## SrV2O5 (No. 59)
r2SCAN+U results
net magnetic moment μ: 0.00 μB per atom

## PuO2(OH)2·4H2O (No. 1)
r2SCAN+rVV10 results
remark: the magnetic order is undecided
net magnetic moment μ: 0.11 μB per atom

## ScPt2 (No. 71)
r2SCAN results
net magnetic moment μ: 0.00 μB per atom

## AgCoF6 (No. 2)
r2SCAN+U results
net magnetic moment μ: 0.25 μB per atom

## LiFe(AsO4)(OH) (No. 2)
r2SCAN+U results
net magnetic moment μ: 0.00 μB per atom

## Sr2Pd3Au3Ga4 (No. 191)
r2SCAN results
net magnetic moment μ: 0.00 μB per atom

## NaBeSb (No. 129)
HSEsol results
net magnetic moment μ: 0.00 μB per atom

## Na4NiOF4 (R3m)
r2SCAN+U results
net magnetic moment μ: 0.00 μB per atom

## CaMg2Mn6P6 (No. 164)
r2SCAN+rVV10 results
net magnetic moment μ: 0.00 μB per atom

## NaSeO3 (No. 11)
r2SCAN results
net magnetic moment μ: 0.00 μB per atom

## Na8La2O7 (No. 166)
r2SCAN results
net magnetic moment μ: 0.00 μB per atom

## Cs6Rb3GdTe6 (P1)
PBE results
net magnetic moment μ: 0.44 μB per atom

## HfGa4 (P4/mmm)
PBE results
net magnetic moment μ: 0.00 μB per atom

## ordered Rb0.75K0.25Br (No. 221)
r2SCAN results
net magnetic moment μ: 0.00 μB per atom

## GdCoC (No. 131)
r2SCAN results
net magnetic moment μ: 0.00 μB per atom

## LiTlHgSe2 (No. 119)
r2SCAN+rVV10 results
net magnetic moment μ: 0.00 μB per atom